Computed values

LDA gives the GeS<sub>2</sub>(10-11) surface (space group P3<sub>2</sub>21) (8.0 Å thick film) a surface formation energy of 0.57 J m⁻². LDA predicts that a (100) slab of lead tin selenide PbSn<sub>4</sub>Se<sub>5</sub> (space group I4/mmm) (4.2 Å thick film) has a surface formation energy of 0.32 J m⁻².